Simulation summary

Hg2Zn3S5 in Imm2, No. 44 / PET-OMat-S (machine-learned potential) / volume 22.6 Å³ per atom
Mg3Ru2PtSn3 in P-62m, (10-10) surface, 19.4 Å film / HSE03 / calculated band gap 0.00 eV
MgScCu2Ga2 in P-3m1, (11-20) surface, 10.6 Å film / PBEsol / density of states within about 0.2 eV of the Fermi level 0.489 states/eV per atom
Ta5Nb2MoC8 in C2/m, No. 12, Zr incorporated on the Nb sublattice, 1-in-4 replacement / PBEsol / substitution energy -0.75 eV
Ta2MoSi2C5 in P3m1, Ga substituting for Si (site 1 of 2), 1 in 8 / r²SCAN-L / density of states within about 0.4 eV of the Fermi level 0.410 states/eV per atom
Ta4Ru3Al(110) in P4/mmm, No. 123, d_slab = 8.5 Å / r²SCAN+D3(BJ)-ATM / work function 4.47 eV
Y5Pd4Ga(110) in P4/mmm, No. 123, d_slab = 9.8 Å / r²SCAN+SOC (remark: doubtful: it includes the strain energy of another functional's geometry) / surface energy 1.12 J/m²
Zr4PdAg in P4/mmm, No. 123 / EAM (force field) / elastic constant C44 65.26 GPa / Poisson's ratio (Hill average) 0.401 / longitudinal speed of sound in a polycrystal 4.526 km/s / transverse speed of sound in a polycrystal 1.843 km/s / elastic Debye temperature 224.4 K
Co4InS8 in F-43m, No. 216 / PET-OMat-S (machine-learned potential) / volume 18.1 Å³ per atom
UVC2(100) in Pnma, No. 62, d_slab = 13.8 Å / PBEsol / mean distance to the nearest neighbour 2.086 Å / distance between the film's outermost nuclei 12.71 Å / shortest distance between two atoms 1.895 Å
dimagnesium silicide(111) in Fm-3m, No. 225, d_slab = 14.6 Å / HSE06@PBE / calculated band gap 0.89 eV; vs measured: bulk Mg2Si (antifluorite, Fm-3m): band gap = 0.77 eV (0 K, indirect)
Zr4NiGa(100) in I422, No. 97, d_slab = 13.3 Å / LDA (remark: doubtful: it includes the strain energy of another functional's geometry) / surface energy 2.09 J/m²